First-principles data

According to r2SCAN, BaCuCoF6 (C2) has a lattice parameter a of 5.583 Å, a unit cell dimension b of 8.973 Å and a unit-cell parameter c of 5.585 Å.
At the r2SCAN level, the (001) surface of MgLa3Al (Cmcm) (10.9 Å film) shows a surface energy of 0.77 J/m^2.
At the r2SCAN level, a neutral molybdenum vacancy in Mo3Se3I (R-3, No. 148) (simulation box of 28 atoms) shows an average outward relaxation of the first-neighbor shell around the defect of -0.037 Å and a largest displacement of a host atom of 0.247 Å.
According to PBEsol, the (10-10) surface of TiCu2 (P6/mmm) (3.6 Å film) has a vacuum work function of 4.91 eV.
At the HSE06 level, Ti3VPd8 (C2/m, No. 12) shows a net spin moment of 0.14 μB/atom.
At the r2SCAN level, the (11-20) surface of ScTlGeCl6 (P312) (10.0 Å film) shows a VBM depth below vacuum of 6.93 eV.
According to r2SCAN, a neutral fluorine vacancy in Cs2TeO2F4 (C2/m, No. 12) (simulation box of 36 atoms) has an average outward relaxation of the first-neighbor shell around the defect of -0.123 Å and a largest displacement of a host atom of 0.287 Å.
At the r2SCAN level, ordered In0.2Ga0.8P0.8Sb0.2 (Imm2, No. 44) shows a directionally averaged hole effective mass (harmonic mean) of 0.315 m_0.
According to HISS, Pt2Pd2Ni5 (C2/m) (remark: doubtful: the cells may be in different spin or electronic states, so their differences needn't come from the stated change) has a net spin moment of 0.61 μB/atom.
At the r2SCAN level, a scandium-for-gold substitution in TiAu2 (I4/mmm, No. 139) (sublattice concentration 1/18) shows a DOS within ~0.4 eV of EF of 0.556 states/eV per atom, a DOS spin polarization near EF of 42.51 %, a total spin moment ms of the cell of 8.379 Bohr magnetons and a maximum site-projected spin moment of 0.986 Bohr magnetons.
At the HSE06 level, a gallium-for-lead substitution in CsAgPbF6 (P312, No. 149) (x_Ga = 16.7%) shows a total spin moment ms of the cell of 1 Bohr magnetons.
According to PBEsol, a neutral iridium self-interstitial in Ti6Ir5 (Cmmm, No. 65) (simulation box of 33 atoms) has a DOS within ~0.4 eV of EF of 0.864 states/eV per atom.
At the HSE06 level, a neutral arsenic vacancy in CsAsH2 (Cm, No. 8) (simulation box of 48 atoms) (remark: doubtful: the k-mesh, or the interpolation on it, may be too coarse) shows a calculated maximum bandgap in the neighbourhood of the Fermi energy of 2.249 eV.
At the HSE06 level, SrYO4 (C2/m, No. 12) (remark: doubtful: it relaxed to a cell whose proportions differ from the given one's by over 8%) shows a calculated electronic band gap of 0.00 eV.
According to r2SCAN, a (111) film of TaH2 (about 10 Å thick, with N for the outermost H) has a DOS within ~0.2 eV of EF of 0.400 states/eV per atom.
According to rMS-RPBEl, La2NTe (P4/nmm, No. 129) (remark: doubtful: it includes the strain energy of another functional's geometry) has an enthalpy of formation of -1.48 eV atom⁻¹.
According to HSE06, TaW4Mo4 (I4/mmm, No. 139) has a DOS within ~0.2 eV of EF of 0.358 states/eV per atom.
At the PBEsol level, a platinum-for-cobalt substitution in CoAg2Al2 (R3m, No. 160) (sublattice concentration 1/7) shows a ΔE_sub of -1.44 eV.
According to HSE06, GeBi4Te7 (P-3m1, No. 164) has a calculated maximum bandgap in the neighbourhood of the Fermi energy of 0.962 eV and a calculated E_gap (HOMO-LUMO) of 0.962 eV. When GeBi4Te7 (P-3m1) is measured, the band gap is 0.21 eV (electrical resistivity).
At the WC level, the (100) surface of Cs2CaClI3 (Immm) (10.7 Å film) shows a calculated minimum direct band gap of 3.943 eV.
According to HSE06, YFeB(100) (P4/nmm, No. 129) (3.5 Å thick) (remark: doubtful) has a vacuum work function of 3.76 eV.
At the r2SCAN+D3(BJ) level, BaIrO3(10-10) (P63mc, No. 186) (9.9 Å thick) shows a vacuum work function of 2.93 eV.
At the r2SCAN+rVV10 level, BaMgCu2 (R-3m, No. 166) shows a DOS within ~0.4 eV of EF of 0.510 states/eV per atom.
At the HSE06 level, BaRhGe3(100) (I4mm, No. 107) (9.0 Å thick) shows a DOS within ~0.2 eV of EF of 0.506 states/eV per atom.
According to PBEsol, a neutral hafnium vacancy in Hf6NO (R-3, No. 148) (simulation box of 32 atoms) has a DOS within ~0.4 eV of EF of 0.645 states/eV per atom.
At the PBEsol level, Sr3PdCu (P21/m, No. 11) shows an elastic-constant Debye temperature TD of 177.8 K.
According to r2SCAN, Pd4AuZn5 (P4/mmm, No. 123) has an enthalpy of formation of -0.52 eV atom⁻¹.
At the PBEsol level, Sr2Ag(101) (I4/mcm, No. 140) (15.8 Å thick) shows a surface energy of 0.45 J/m^2.
According to rev-vdW-DF2, a mercury-for-gallium substitution (site 1 of 2) in In2GaSb3 (P3m1, No. 156) (sublattice concentration 1/8) (remark: doubtful: it includes the strain energy of another functional's geometry) has a ΔE_sub of 0.67 eV.
According to r2SCAN, Pt4NiAl4Co (Amm2) has an average distance from Co to its 14 nearest neighbors of 2.817 Å.
According to HSE06, Ge substituting for Al (6-fold site) in Cu2Al3 (P-3m1) (1 in 18) has a DOS within ~0.4 eV of EF of 0.228 states/eV per atom.
According to r2SCAN+rVV10, a sheet of CoSeS (P3m1) (2 layers) (remark: doubtful) has a vacuum work function of 5.61 eV.